First-principles data

[r2SCAN on HSE06 geometries] cubic In2O3, zinc on the indium site, charge state 0, total spin 1/2, In site with CN = 6 (avg. In–O 2.19 Å), point group ≈ C2 (remark: a lower, rearranged state exists): net spin on all the In atoms = -0.02 electrons, net spin on all the O atoms = 0.99 electrons, net spin on all the Zn atoms = 0.03 electrons
[DD-PBE0 on HSE06 geometries] wurtzite ZnO, indium–vacancy defect pair (In_Zn–V_Zn), q = 0, S = 1/2, approximately C1 symmetry: net spin on all the In atoms = 0.00 electrons, net spin on all the O atoms = 0.98 electrons, net spin on all the Zn atoms = 0.02 electrons
[HSE] diamond cubic Si (space group Fd-3m, #227), substitutional indium dopant, Q = 0, S = 1/2, point group ~Cs (remark: the cell is far too small for this state): net spin on all the In atoms = 0.07 electrons, net spin on all the Si atoms = 0.93 electrons